Simulation summary

* bismuth orthotantalate (I4<sub>1</sub>/a, no. 88): HSE06 crystallographic density D<sub>x</sub> 9.406 g/cm3, mean nearest-neighbour distance 1.964 Å, lattice parameter a 5.320 Å, length of lattice vector c 11.33 Å, mean distance d<sub>avg</sub> of the 4 nearest atoms from the Ta site 1.870 Å [experiment: BiTaO4 (phase not stated): density = 9.149 g/cm³ (from XRD lattice parameters)]
* Zn<sub>2</sub>SiGeSb<sub>4</sub> (I-4, no. 82): r²SCAN crystallographic density D<sub>x</sub> 5.334 g/cm3, mean nearest-neighbour distance 2.614 Å, lattice parameter a 6.091 Å, length of lattice vector c 12.06 Å, mean separation ⟨d⟩ between germanium and its 4 closest neighbors 2.657 Å, mean separation ⟨d⟩ between silicon and its 4 closest neighbors 2.599 Å
* WPt<sub>5</sub> (P-62m, no. 189): PBEsol crystallographic density D<sub>x</sub> 21.34 g/cm3, mean nearest-neighbour distance 2.745 Å, lattice parameter a 4.794 Å, length of lattice vector c 4.534 Å, mean distance d<sub>avg</sub> of the 12 nearest atoms from the Pt site 2.772 Å
* WIr<sub>2</sub>Ga (P4/mmm, no. 123): PBEsol crystallographic density D<sub>x</sub> 18.61 g/cm3, mean nearest-neighbour distance 2.660 Å, lattice parameter a 2.815 Å, length of lattice vector c 7.184 Å, mean distance d<sub>avg</sub> of the 12 nearest atoms from the W site 2.754 Å
* Ga<sub>2</sub>MoWO<sub>8</sub>F<sub>2</sub> (P-4m2, no. 115): HSE06 crystallographic density D<sub>x</sub> 5.251 g/cm3, mean nearest-neighbour distance 1.805 Å, lattice parameter a 6.769 Å, length of lattice vector c 4.039 Å, mean separation ⟨d⟩ between molybdenum and its 4 closest neighbors 1.748 Å, mean separation ⟨d⟩ between tungsten and its 4 closest neighbors 1.764 Å
* Hf<sub>2</sub>SiGe<sub>3</sub>N<sub>8</sub> (C2/m, no. 12): r²SCAN crystallographic density D<sub>x</sub> 7.801 g/cm3, mean nearest-neighbour distance 1.948 Å, lattice parameter a 10.31 Å, b-axis length 6.027 Å, length of lattice vector c 5.977 Å, cell angle beta (conventional cell) 124.9 degrees
* Ga<sub>4</sub>P<sub>2</sub>AsSb (P3m1, no. 156): r²SCAN crystallographic density D<sub>x</sub> 4.870 g/cm3, mean nearest-neighbour distance 2.420 Å, lattice parameter a 4.001 Å, length of lattice vector c 13.22 Å, mean distance d<sub>avg</sub> of the 4 nearest atoms from the Ga site 2.462 Å
* Rb2V2BrCl5 (Amm2): r²SCAN (remark: not the ground state; doubtful: the run may have ended in a false, metastable or unconverged electronic or spin state) crystallographic density D<sub>x</sub> 3.392 g/cm3, mean nearest-neighbour distance 2.687 Å, lattice parameter a 5.760 Å, b-axis length 7.164 Å, length of lattice vector c 12.57 Å, mean separation ⟨d⟩ between bromine and its 2 closest neighbors 2.607 Å
* tantalum digermanide (Fddd, no. 70): r²SCAN crystallographic density D<sub>x</sub> 11.15 g/cm3, mean nearest-neighbour distance 2.612 Å, lattice parameter a 4.967 Å, b-axis length 8.812 Å, length of lattice vector c 8.876 Å, mean distance d<sub>avg</sub> of the 10 nearest atoms from the Ta site 2.814 Å [experiment: TaGe2 (CrSi2 type, P6222): density = 11.392 g/cm³ (X-ray density)]
* V<sub>5</sub>Ge (Cmmm, no. 65): r²SCAN crystallographic density D<sub>x</sub> 6.801 g/cm3, mean nearest-neighbour distance 2.557 Å, lattice parameter a 4.133 Å, b-axis length 12.31 Å, length of lattice vector c 3.142 Å, mean distance d<sub>avg</sub> of the 14 nearest atoms from the Ge site 2.763 Å
* Ti<sub>3</sub>Te<sub>5</sub>Se (R3, no. 146): r2SCAN+D3(BJ) crystallographic density D<sub>x</sub> 6.038 g/cm3, mean nearest-neighbour distance 2.660 Å, lattice parameter a 6.473 Å, length of lattice vector c 19.56 Å, mean distance d<sub>avg</sub> of the 6 nearest atoms from the Ti site 2.726 Å
* VIn<sub>3</sub>O<sub>4</sub>Cl<sub>4</sub> (Fmm2, no. 42): r2SCAN+D3(BJ) crystallographic density D<sub>x</sub> 4.451 g/cm3, mean nearest-neighbour distance 2.197 Å, lattice parameter a 6.986 Å, b-axis length 7.952 Å, length of lattice vector c 16.15 Å, mean distance d<sub>avg</sub> of the 4 nearest atoms from the In site 2.181 Å